formula & space group & system & theory & remark & result \\
\hline
Pb2SrTe3 & P-3m1 & (11-20) surface plane, t_film = 11.5 Å & PBEsol & - & surface formation energy 0.49 J/m^2 \\
AgAuCa2 & Fm-3m & - & HSE06 & - & N(E) within ~0.4 eV of EF 0.550 states/eV per atom \\
Ag2In2SiSe6 & Cc & Ti substituting for In (site 1 of 2), 1 in 8 & r²SCAN & - & net spin magnetization integrated over the cell 1 Bohr magnetons; maximum spin magnetic moment on a single atom 0.895 Bohr magnetons \\
Ge3NiTi4 & I4/mcm & - & r²SCAN & - & N(E) within ~0.4 eV of EF 0.706 states/eV per atom; spin polarization near the Fermi level -6.03 %; maximum spin magnetic moment on a single atom 0.634 Bohr magnetons \\
Nb3WMo2 & - & (010) film, about 8 Å thick ({100} on the underlying tetragonal axes) & r²SCAN & - & electron work function 3.83 eV \\
Ga2NiRh3 & P-3m1 & (11-20) surface plane, t_film = 6.3 Å & r²SCAN & doubtful & N(E) within ~0.2 eV of EF 0.444 states/eV per atom \\
alpha-F3Ga & - & (10-10) surface plane, t_film = 4.3 Å & r²SCAN & doubtful: the cells may differ in a second way, such as a distortion that only some of them made, so their differences needn't come from the stated change & IP 10.49 eV \\
Pd5Sn & Cmme & (110) surface, 4.5 Å film & BEEF-vdW & doubtful: it includes the strain energy of another functional's geometry & surface formation energy 1.16 J/m^2 \\
Pd6SiSn2 & P-62m & (10-10) surface plane, t_film = 18.0 Å & r²SCAN & - & N(E) within ~0.2 eV of EF 0.263 states/eV per atom \\
InSbTe4 & C2/m & (010) surface plane, t_film = 4.3 Å & HSE06 & doubtful: this k-mesh is coarse for a metal & E_vac − E_CBM 3.88 eV \\
scheelite-type GeO4Zr & - & Ga at the Zr position, substituted fraction x = 1/8 & LDA & doubtful: it includes the strain energy of another functional's geometry & ΔE_sub 8.64 eV \\
GeO8Sc4 & C2/m & neutral vacant Sc site (4-fold site), supercell size: 26 atoms, reference: pure elements & r²SCAN+D3(BJ)-ATM & doubtful: it includes the strain energy of another functional's geometry & formation enthalpy 13.24 eV \\
Ag3CoNi4 & Cmmm & - & LDA & - & N(E) within ~0.4 eV of EF 1.206 states/eV per atom; spin polarization near the Fermi level -61.27 %; maximum spin magnetic moment on a single atom 1.782 Bohr magnetons; MAE (positive for easy axis) 0.012 meV atom⁻¹; magnetocrystalline anisotropy energy per unit volume (positive values favor an easy axis) 0.157 MJ/m³; orbital contribution to the magnetic moment of the most magnetic element 0.108 Bohr magnetons \\
AlFe2 & I41/amd & (001) surface plane, t_film = 5.6 Å & GAM & - & electron work function 4.29 eV \\
CuMnSrTe3 & P21/m & - & MACE-MPA-0 (machine-learned potential) & - & Hill shear modulus 14.57 GPa; VRH-averaged elastic modulus E 38.34 GPa; Poisson's ratio (Hill) 0.316; longitudinal sound velocity vl (polycrystalline) 3.054 km s⁻¹; transverse wave speed cT in a polycrystalline solid 1.586 km s⁻¹; ΘD (elastic) 173.8 K \\
Au3Cu & - & slab cut parallel to the (0001) plane, approximately 12 Å in thickness, {0001}-oriented in the parent hexagonal frame, silver in place of the outermost gold & r²SCAN & doubtful & N(E) within ~0.2 eV of EF 0.416 states/eV per atom \\